WC run on PW, slab model of the (100) surface, ≈8 Å thick, P → Bi substitution at the outermost P sites finished: D(E) averaged from about 0.2 eV below to about 0.2 eV above EF = 0.518 states/eV per atom
DFT-PBE run on orthorhombic AuCoSi2(110) in Pmc21, d_slab = 9.0 Å finished: D(E) averaged from about 0.2 eV below to about 0.2 eV above EF = 0.389 states/eV per atom
DFT-PBEsol run on CsCl-type AlFe(110), d_slab = 8.2 Å finished: D(E) averaged from about 0.2 eV below to about 0.2 eV above EF = 0.996 states/eV per atom, spin polarisation of the electronic states near the Fermi level = -58.41 %, highest spin magnetic moment among all atomic sites = 2.088 μB
DFT-PBE run on trigonal CGe4Sn(11-20) in P3m1, d_slab = 3.9 Å finished: D(E) averaged from about 0.2 eV below to about 0.2 eV above EF = 0.701 states/eV per atom
RPBE run on orthorhombic B2FeNi(010) in Amm2, d_slab = 4.3 Å finished: D(E) averaged from about 0.2 eV below to about 0.2 eV above EF = 0.719 states/eV per atom, spin polarisation of the electronic states near the Fermi level = -23.70 %, highest spin magnetic moment among all atomic sites = 2.106 μB
DFT-r2SCAN run on GeNi, slab model of the (100) surface, ~8 Å thick finished: D(E) averaged from about 0.2 eV below to about 0.2 eV above EF = 0.490 states/eV per atom
DFT-PBE run on K2NiF4-type O4Sr2V finished: D(E) averaged from about 0.2 eV below to about 0.2 eV above EF = 0.335 states/eV per atom, spin polarisation of the electronic states near the Fermi level = 83.21 %, highest spin magnetic moment among all atomic sites = 0.774 μB
DFT-r2SCAN run on tetragonal GaSb(100) in I-4m2, d_slab = 16.3 Å (remark: doubtful) finished: D(E) averaged from about 0.2 eV below to about 0.2 eV above EF = 0.395 states/eV per atom
rev-vdW-DF2 run on MoReS4 in Pmmn, sheet, 1 layer finished: D(E) averaged from about 0.2 eV below to about 0.2 eV above EF = 0.524 states/eV per atom
optB86b-vdW run on B2 AuMg in Pm-3m, (110) surface, 4.6 Å film finished: D(E) averaged from about 0.2 eV below to about 0.2 eV above EF = 0.527 states/eV per atom
PW91 run on tetragonal Ge2LaNi2(100) in I4/mmm, d_slab = 8.3 Å finished: D(E) averaged from about 0.2 eV below to about 0.2 eV above EF = 0.673 states/eV per atom
DFT (LDA) run on rhombohedral CNTi2 in R-3m finished: D(E) averaged from about 0.2 eV below to about 0.2 eV above EF = 0.317 states/eV per atom, mean magnitude of the group velocity on the Fermi surface = 6.195 10⁵ m/s
DFT-PBEsol run on GaVGe2 in P3m1, (11-20) surface, 8.2 Å film finished: D(E) averaged from about 0.2 eV below to about 0.2 eV above EF = 0.463 states/eV per atom
DFT-PBEsol run on CsCl-type SiCo in Pm-3m finished: D(E) averaged from about 0.2 eV below to about 0.2 eV above EF = 0.882 states/eV per atom, mean magnitude of the group velocity on the Fermi surface = 2.521 10⁵ m/s, spin polarisation of the electronic states near the Fermi level = -55.11 %, highest spin magnetic moment among all atomic sites = 0.535 μB
optB86b-vdW run on trigonal NaO4TiW in P3m1, two-dimensional (2D) nanosheet, 2 monolayers finished: D(E) averaged from about 0.2 eV below to about 0.2 eV above EF = 0.439 states/eV per atom, spin polarisation of the electronic states near the Fermi level = 40.38 %, highest spin magnetic moment among all atomic sites = 0.567 μB
DFT (LDA) run on hexagonal Pt2Si in P-62m finished: D(E) averaged from about 0.2 eV below to about 0.2 eV above EF = 0.212 states/eV per atom
DFT-PBEsol run on rhombohedral As2Mo2O(0001) in R-3m, d_slab = 6.3 Å finished: D(E) averaged from about 0.2 eV below to about 0.2 eV above EF = 1.014 states/eV per atom
DFT-PBE run on rhombohedral AgAlCu in R3m finished: D(E) averaged from about 0.2 eV below to about 0.2 eV above EF = 0.309 states/eV per atom
DFT (LDA) run on C11b AlCr2(110) in I4/mmm, d_slab = 8.3 Å (remark: doubtful) finished: D(E) averaged from about 0.2 eV below to about 0.2 eV above EF = 0.747 states/eV per atom
DFT-PBEsol run on Bi, slab model of the (11-20) surface, ~12 Å thick (remark: doubtful) finished: D(E) averaged from about 0.2 eV below to about 0.2 eV above EF = 0.134 states/eV per atom
DFT-PBEsol run on cubic CdSr(110) in Pm-3m, d_slab = 11.2 Å finished: D(E) averaged from about 0.2 eV below to about 0.2 eV above EF = 0.928 states/eV per atom
DFT-r2SCAN run on monoclinic C5Ta4Zr in C2/m finished: D(E) averaged from about 0.2 eV below to about 0.2 eV above EF = 0.265 states/eV per atom
DFT-PBEsol run on hexagonal Au2La(10-11) in P6/mmm, d_slab = 5.4 Å finished: D(E) averaged from about 0.2 eV below to about 0.2 eV above EF = 0.631 states/eV per atom
DFT-PBEsol run on rhombohedral PbSiSn2(11-20) in R3m, d_slab = 4.5 Å (remark: doubtful) finished: D(E) averaged from about 0.2 eV below to about 0.2 eV above EF = 0.558 states/eV per atom
revPBE run on monoclinic FeS4Ti2 in C2/m finished: D(E) averaged from about 0.2 eV below to about 0.2 eV above EF = 0.516 states/eV per atom
DFT-PBE run on hcp Ru in P63/mmc, (0001) surface, 6.4 Å film finished: D(E) averaged from about 0.2 eV below to about 0.2 eV above EF = 0.961 states/eV per atom
DFT-PBE run on ZrN in P63/mmc finished: D(E) averaged from about 0.2 eV below to about 0.2 eV above EF = 0.278 states/eV per atom
AM05 run on SiTi, slab model of the (001) surface, ~10 Å thick finished: D(E) averaged from about 0.2 eV below to about 0.2 eV above EF = 0.859 states/eV per atom
DFT-r2SCAN run on tetragonal CuLaO4Sr(100) in I4mm, d_slab = 5.7 Å (remark: doubtful) finished: D(E) averaged from about 0.2 eV below to about 0.2 eV above EF = 0.215 states/eV per atom
DFT-PBEsol run on simple cubic Ge(111), d_slab = 6.2 Å finished: D(E) averaged from about 0.2 eV below to about 0.2 eV above EF = 0.757 states/eV per atom
DFT-r2SCAN run on IrPd in R-3m, (11-20) surface, 9.5 Å film finished: D(E) averaged from about 0.2 eV below to about 0.2 eV above EF = 1.495 states/eV per atom
DFT-PBE run on IrCu5 in C2/m, (100) surface, 12.5 Å film finished: D(E) averaged from about 0.2 eV below to about 0.2 eV above EF = 0.543 states/eV per atom